Computed values

r2SCAN+rVV10 gives (001)-oriented polar orthorhombic Hf<sub>0.5</sub>Zr<sub>0.5</sub>O<sub>2</sub> (space group Pca2_1) between short-circuited (110)-oriented tungsten electrodes (8 cation planes thick, ordered alloy, bcc W strained to fit the film, abrupt single-domain model, polarization counted from cubic fluorite, with 1/2 O removed and 1/2 F added for each outermost cation at its top interface, polarized away from the top interface) (remark: not checked against measurements) an E<sub>z</sub> in the film (+z along the out-of-plane polarization) of 2.8 MV/cm. LDA on r2SCAN+rVV10 geometries predicts that a shorted capacitor of wurtzite Al0.67Sc0.33N (0001) between Ti(0001) electrodes (8 cation planes thick, ordered alloy with zigzag chains of the rarer cation, hcp Ti strained to fit the film, single domain) (remark: not checked against measurements; an electrode reconstructed; an interface reacted) has an E<sub>z</sub> in the film (+z along the out-of-plane polarization) of 1.1 MV/cm. r2SCAN+rVV10 predicts that (111)-oriented polar orthorhombic ZrO<sub>2</sub> (space group Pca2_1) between short-circuited (0001)-oriented titanium electrodes (6 cation planes thick, hcp Ti strained to fit the film, single domain, polarization counted from cubic fluorite) (remark: not checked against measurements; the electrode is strained by up to 7.4%; an electrode reconstructed; an interface reacted) has an E<sub>z</sub> in the film (+z along the out-of-plane polarization) of 0.7 MV/cm. r2SCAN+rVV10 gives a short-circuited TiN(001)/BaTiO<sub>3</sub>(001)/TiN(001) heterostructure with BaTiO<sub>3</sub> in the tetragonal P4mm phase (16 cation planes thick, ending in TiO2 below and BaO above, rock-salt TiN strained to fit the film, abrupt single-domain model, polarized toward the top interface) (remark: not checked against measurements; the electrode is strained by up to 6.1%; carriers spilled into the film in r2SCAN+rVV10, so barriers and fields reflect a pinned band edge, not the interface) an E<sub>z</sub> in the film (+z along the out-of-plane polarization) of -0.6 MV/cm. RPBE on r2SCAN+rVV10 geometries gives a wurtzite AlN(0001) capacitor with N-terminated WN(0001) electrodes under short-circuit boundary conditions (8 cation layers, NiAs-type WN pseudomorphic to the film, single ferroelectric domain, abrupt junctions) (remark: not checked against measurements; an electrode reconstructed; sensitive to spin) an E<sub>z</sub> in the film (+z along the out-of-plane polarization) of 0.5 MV/cm. TASK on r2SCAN+rVV10 geometries predicts that a shorted capacitor of polar (Pca21) Hf0.5Zr0.5O2 (111) between Ru(0001) electrodes (6 cation planes thick, ordered alloy, hcp Ru strained to fit the film, abrupt single-domain model, polarization counted from cubic fluorite, with W in place of all the outermost cations and 1 O added for each outermost cation at its top interface, polarized toward the top interface) (remark: not checked against measurements; the film became distorted at an interface) has an E<sub>z</sub> in the film (+z along the out-of-plane polarization) of -2.8 MV/cm. LDA on r2SCAN+rVV10 geometries gives a wurtzite Al<sub>0.67</sub>Sc<sub>0.33</sub>N(0001) film sandwiched between two Cu(111) electrodes under short-circuit boundary conditions (8 cation layers, ordered zigzag chains of the minority cation, mismatch taken up by straining the fcc Cu, abrupt interfaces, no domain walls) (remark: not checked against measurements) an E<sub>z</sub> in the film (+z along the out-of-plane polarization) of -1.7 MV/cm. LDA on r2SCAN+rVV10 geometries gives an IrAl(110)/FE-Hf<sub>0.5</sub>Zr<sub>0.5</sub>O<sub>2</sub>(001) (Pca2_1)/IrAl(110) junction at zero bias (short circuit) (monodomain ordered-alloy ferroelectric 8 cation layers thick, CsCl-type IrAl constrained to its in-plane lattice, abrupt interfaces, polarization with respect to Fm-3m fluorite) (remark: not checked against measurements) an E<sub>z</sub> in the film (+z along the out-of-plane polarization) of 0.0 MV/cm. TASK on r2SCAN+rVV10 geometries gives a shorted capacitor of wurtzite AlN (0001) between Ti-ended TiB2(0001) electrodes (8 cation planes thick, AlB2-type TiB2 strained to fit the film, abrupt single-domain model) (remark: not checked against measurements) an E<sub>z</sub> in the film (+z along the out-of-plane polarization) of 11.8 MV/cm. r2SCAN+rVV10 gives a shorted capacitor of tetragonal (P4mm) PbTiO3 (001) between Al(001) electrodes (17 cation planes thick, ending in TiO2, fcc Al strained to fit the film, abrupt single-domain model) (remark: not checked against measurements; sensitive to the k-mesh; carriers spilled into the film in r2SCAN+rVV10, so barriers and fields reflect a pinned band edge, not the interface) an E<sub>z</sub> in the film (+z along the out-of-plane polarization) of -0.5 MV/cm. PBEsol on r2SCAN+rVV10 geometries gives the CoSi<sub>2</sub>/ZnO/CoSi<sub>2</sub> stack in short circuit ((0001)-oriented wurtzite film, Si-terminated (111) electrodes) (t = 8 cation planes, CoSi<sub>2</sub> (C1, fluorite) strained to film, abrupt, single-domain) (remark: not checked against measurements; an electrode reconstructed; carriers spilled into the film in r2SCAN+rVV10, so barriers and fields reflect a pinned band edge, not the interface) an E<sub>z</sub> in the film (+z along the out-of-plane polarization) of 4.5 MV/cm. r2SCAN+rVV10 predicts that a shorted capacitor of wurtzite AlN (0001) between NiSi2(110) electrodes (8 cation planes thick, fluorite-type NiSi2 strained to fit the film, abrupt single-domain model) (remark: not checked against measurements; an electrode reconstructed) has an E<sub>z</sub> in the film (+z along the out-of-plane polarization) of 3.9 MV/cm. LDA on r2SCAN+rVV10 geometries gives a zero-bias junction of FE ZrO<sub>2</sub>(001) (Pca2_1) with Ta-terminated TaC(111) on both sides (8 cation layers, rock-salt TaC strained to match the film, abrupt interfaces, single domain, polarization referenced to cubic fluorite) (remark: not checked against measurements) an E<sub>z</sub> in the film (+z along the out-of-plane polarization) of 3.0 MV/cm. LDA on r2SCAN+rVV10 geometries predicts that a polar o-phase (Pca21) HfO<sub>2</sub>(001) capacitor with VO<sub>2</sub>-terminated SrVO<sub>3</sub>(001) top and bottom electrodes shorted together (8 cation planes thick, cubic perovskite SrVO3 strained to fit the film, abrupt single-domain model, polarization counted from cubic fluorite) (remark: not checked against measurements; the electrode is strained by up to 7.2%; an electrode reconstructed; sensitive to spin) has an E<sub>z</sub> in the film (+z along the out-of-plane polarization) of 3.2 MV/cm. r2SCAN+rVV10 gives a Mo(110)/m-Hf<sub>0.5</sub>Zr<sub>0.5</sub>O<sub>2</sub>(001) (P21/c)/Mo(110) capacitor under short-circuit boundary conditions (8 cation planes thick, ordered alloy, clamped to the polar phase's lattice, twofold axis a along the polar phase's long axis, bcc Mo strained to fit the film, abrupt single-domain model) (remark: not checked against measurements) an electric field across the film thickness (magnitude) of 0.2 MV/cm. LDA on r2SCAN+rVV10 geometries gives a shorted capacitor of polar (Pca21) Hf0.5Zr0.5O2 (001) between RhAl(110) electrodes (8 cation planes thick, ordered alloy, CsCl-type RhAl strained to fit the film, abrupt single-domain model, polarization counted from cubic fluorite) (remark: not checked against measurements) an E<sub>z</sub> in the film (+z along the out-of-plane polarization) of 2.1 MV/cm. PBEsol on r2SCAN+rVV10 geometries gives the TaN/Ga<sub>0.67</sub>Sc<sub>0.33</sub>N/TaN stack in short circuit ((0001)-oriented wurtzite film, N-terminated (111) electrodes) (idealized single-domain stack with sharp interfaces, film of 8 cation planes with minority cations ordered in zigzag chains, its in-plane lattice imposed on TaN (NaCl prototype)) (remark: not checked against measurements; the electrode is strained by up to 6.5%; an electrode reconstructed) an E<sub>z</sub> in the film (+z along the out-of-plane polarization) of -1.8 MV/cm. LDA on r2SCAN+rVV10 geometries predicts that a wurtzite GaN(0001) slab between two NiAl(110) contacts held at equal potential (8 cation layers, CsCl-type NiAl pseudomorphic to the film, single ferroelectric domain, abrupt junctions) (remark: not checked against measurements; a band edge is near the Fermi level in r2SCAN+rVV10, so carriers may spill into the film) has an E<sub>z</sub> in the film (+z along the out-of-plane polarization) of 4.2 MV/cm. r2SCAN+rVV10 gives a shorted capacitor of wurtzite AlN (0001) between N-ended VN(111) electrodes (8 cation planes thick, rock-salt VN strained to fit the film, abrupt single-domain model) (remark: not checked against measurements; the electrode is strained by up to 5.6%; an electrode reconstructed) an E<sub>z</sub> in the film (+z along the out-of-plane polarization) of 3.0 MV/cm. RPBE on r2SCAN+rVV10 geometries predicts that a metal-ferroelectric-metal stack of (001)-oriented P4mm PbTiO<sub>3</sub> and Pt(001) electrodes at zero bias (17 cation planes thick, ending in TiO2, fcc Pt strained to fit the film, abrupt single-domain model, with Hf in place of all the outermost cations at its top interface, polarized away from the top interface) (remark: not checked against measurements) has an E<sub>z</sub> in the film (+z along the out-of-plane polarization) of -0.3 MV/cm. TASK on r2SCAN+rVV10 geometries predicts that a zero-bias junction of FE ZrO<sub>2</sub>(001) (Pca2_1) with Zr-terminated ZrN(111) on both sides (8 cation layers, rock-salt ZrN strained to match the film, abrupt interfaces, single domain, polarization referenced to cubic fluorite) (remark: not checked against measurements; the electrode is strained by up to 6.2%; a band edge is near the Fermi level in r2SCAN+rVV10, so carriers may spill into the film) has an E<sub>z</sub> in the film (+z along the out-of-plane polarization) of -3.5 MV/cm. RPBE on r2SCAN+rVV10 geometries predicts that the NiAl/AlN/NiAl stack in short circuit ((0001)-oriented wurtzite film, Ni-terminated (001) electrodes) (8 cation layers, CsCl-type NiAl pseudomorphic to the film, single ferroelectric domain, abrupt junctions) (remark: not checked against measurements; the electrode is strained by up to 6.0%) has an E<sub>z</sub> in the film (+z along the out-of-plane polarization) of -3.2 MV/cm. LDA on r2SCAN+rVV10 geometries predicts that a (001)-oriented SrNbO<sub>3</sub>/P4mm-PbTiO<sub>3</sub>/SrNbO<sub>3</sub> heterostructure with SrO-terminated electrodes under short-circuit boundary conditions (TiO<sub>2</sub>-terminated film of 17 cation planes, cubic perovskite SrNbO<sub>3</sub> electrodes coherently strained to the film, sharp interfaces, monodomain) (remark: not checked against measurements; sensitive to the k-mesh; carriers spilled into the film in r2SCAN+rVV10, so barriers and fields reflect a pinned band edge, not the interface) has an E<sub>z</sub> in the film (+z along the out-of-plane polarization) of -1.7 MV/cm. RPBE on r2SCAN+rVV10 geometries predicts that a wurtzite Al<sub>0.67</sub>Sc<sub>0.33</sub>N(0001) capacitor with B-terminated TiB<sub>2</sub>(0001) electrodes under short-circuit boundary conditions (thickness 8 cation layers, zigzag-chain ordering of the minority cation, TiB<sub>2</sub> in the AlB<sub>2</sub> structure strained to the film's in-plane lattice, single domain, abrupt interfaces) (remark: not checked against measurements; the electrode is strained by up to 6.8%; an electrode reconstructed) has an E<sub>z</sub> in the film (+z along the out-of-plane polarization) of 7.6 MV/cm. LDA on r2SCAN+rVV10 geometries predicts that a shorted capacitor of tetragonal (P4mm) PbTiO3 (001) between Cr(001) electrodes (17 cation planes thick, ending in TiO2, bcc Cr strained to fit the film, abrupt single-domain model) (remark: not checked against measurements; carriers spilled into the film in r2SCAN+rVV10, so barriers and fields reflect a pinned band edge, not the interface) has an E<sub>z</sub> in the film (+z along the out-of-plane polarization) of -1.3 MV/cm. LDA on r2SCAN+rVV10 geometries predicts that a shorted capacitor of tetragonal (P4mm) PbTiO3 (001) between VO2-ended SrVO3(001) electrodes (17 cation planes thick, ending in PbO, cubic perovskite SrVO3 strained to fit the film, abrupt single-domain model) (remark: not checked against measurements; carriers spilled into the film in r2SCAN+rVV10, so barriers and fields reflect a pinned band edge, not the interface) has an E<sub>z</sub> in the film (+z along the out-of-plane polarization) of -2.9 MV/cm. r2SCAN+rVV10 predicts that (001)-oriented polar orthorhombic ZrO<sub>2</sub> (space group Pca2_1) between short-circuited (111)-oriented silver electrodes (8 cation layers thick, fcc Ag strained to match the film, abrupt interfaces, single domain, polarization referenced to cubic fluorite) (remark: not checked against measurements; the electrode is strained by up to 5.3%) has an E<sub>z</sub> in the film (+z along the out-of-plane polarization) of -0.5 MV/cm. TASK on r2SCAN+rVV10 geometries gives a (001)-oriented SrRuO<sub>3</sub>/P4mm-PbTiO<sub>3</sub>/SrRuO<sub>3</sub> heterostructure with SrO-terminated electrodes under short-circuit boundary conditions (monodomain ferroelectric of 17 cation planes with TiO<sub>2</sub> terminations, biaxially strained by -3%, cubic-perovskite-type SrRuO<sub>3</sub> epitaxially strained to it, atomically sharp interfaces) (remark: not checked against measurements; sensitive to spin; carriers spilled into the film in r2SCAN+rVV10, so barriers and fields reflect a pinned band edge, not the interface) an E<sub>z</sub> in the film (+z along the out-of-plane polarization) of -9.1 MV/cm. PBEsol in Quantum ESPRESSO on r2SCAN+rVV10 geometries gives a slab of Pca2_1 Hf<sub>0.5</sub>Zr<sub>0.5</sub>O<sub>2</sub>(001) in contact on both sides with the Co face of short-circuited CoSi<sub>2</sub>(001) electrodes (t = 8 cation layers, ordered alloy, fluorite CoSi<sub>2</sub> strain-matched to the film, abrupt monodomain model, P = 0 for cubic fluorite) (remark: not checked against measurements; the electrode is strained by up to 5.1%) an E<sub>z</sub> in the film (+z along the out-of-plane polarization) of 6.2 MV/cm. RPBE on r2SCAN+rVV10 geometries predicts that the TiN/Al<sub>0.67</sub>Sc<sub>0.33</sub>N/TiN stack in short circuit ((0001)-oriented wurtzite film, Ti-terminated (111) electrodes) (8 cation planes thick, ordered alloy with zigzag chains of the rarer cation, at +2% biaxial strain, rock-salt TiN strained to fit the film, abrupt single-domain model) (remark: not checked against measurements) has an E<sub>z</sub> in the film (+z along the out-of-plane polarization) of 5.7 MV/cm. LDA on r2SCAN+rVV10 geometries gives a wurtzite Al<sub>0.75</sub>Sc<sub>0.25</sub>N(0001) film sandwiched between two Mo(110) electrodes under short-circuit boundary conditions (abrupt-interface single-domain slab with 8 cation planes, minority cations forming ordered zigzag chains, film lattice imposed in plane on bcc Mo) (remark: not checked against measurements; the electrode is strained by up to 6.3%) an E<sub>z</sub> in the film (+z along the out-of-plane polarization) of 4.1 MV/cm. r2SCAN+rVV10 predicts that a shorted capacitor of wurtzite AlN (0001) between O-ended RuO2(101) electrodes (8 cation planes thick, rutile RuO2 strained to fit the film, single domain) (remark: not checked against measurements; an electrode reconstructed; an interface reacted) has an E<sub>z</sub> in the film (+z along the out-of-plane polarization) of -8.0 MV/cm.